DFT results

At the OFR2 level, a neutral Ge vacancy (V_Ge) (site 1 of 5) in Sn3Ge5Se5Te3 (Pm) (32-atom cell, from the pure elements) (remark: doubtful: it includes the strain energy of another functional's geometry) shows a formation enthalpy of 1.3 eV.
At the DFT (PBEsol) level, a neutral He interstitial in TiMn2 (Fd-3m) (24-atom cell, Mn-rich) shows a formation enthalpy of 3.8 eV.
At the optPBE-vdW level, a neutral Sn-on-Ge antisite (Sn_Ge) (site 1 of 5) in ordered Sn0.25Ge0.625Si0.125 (Pmm2) (32-atom cell, from the pure elements) (remark: doubtful: it includes the strain energy of another functional's geometry) shows a formation enthalpy of 0.4 eV.
At the MACE-MPA-0 (machine-learned potential) level, a neutral Ni-on-S antisite (Ni_S) (next to 1 Ni and 3 Rh) in Rh5NiS8 (I-4m2) (28-atom cell, from the pure elements) shows a formation enthalpy of 2.6 eV.
At the MACE-MPA-0 (machine-learned potential) level, a neutral Y vacancy (V_Y) (next to 3 S and 3 Se) in Y8PtSe3S4 (R-3m) (64-atom cell, from the pure elements) shows a formation enthalpy of 1.3 eV.
At the HSE06 hybrid DFT level, a neutral Al vacancy (V_Al) (site 2 of 2) in Al4TiGeO10 (Amm2) (48-atom cell, from the pure elements) shows a formation enthalpy of 13.3 eV.
At the DFT-LDA level, a neutral Ga vacancy (next to 1 As and 3 P) in Ga6P5As (P2) (24-atom cell, from the pure elements) shows a formation enthalpy of 3.9 eV.
According to DFT-LDA, a neutral Ti vacancy (V_Ti) (site 1 of 3) in Ti5Co6Cu (C2/m) (24-atom cell, from the pure elements) (remark: doubtful: it includes the strain energy of another functional's geometry) has a formation enthalpy of 3.1 eV.
According to PET-OMat-S (machine-learned potential), a neutral Al-on-In antisite (Al_In) (site 1 of 2) in In2GaAl3P6 (C2) (36-atom cell, from the pure elements) has a formation enthalpy of -0.8 eV.
At the PET-OMat-S (machine-learned potential) level, a neutral Cu vacancy (V_Cu) (9-fold site) in Sr3MgCu3 (P21/m) (28-atom cell, from the pure elements) shows a formation enthalpy of 0.3 eV.
At the HSE06 hybrid DFT level, a neutral N vacancy (V_N) (site 3 of 4) in ordered Sc0.5Al0.5N (P2/m) (32-atom cell, from the pure elements) (remark: doubtful: it includes the strain energy of another functional's geometry) shows a formation enthalpy of 4.1 eV.
At the r2SCAN+SOC level, a neutral Si vacancy (next to 1 Ge, 4 Mo, 4 Si and 1 W) in WMoGeSi3 (P4/mmm) (48-atom cell, from the pure elements) (remark: doubtful: it includes the strain energy of another functional's geometry) shows a formation enthalpy of 2.6 eV.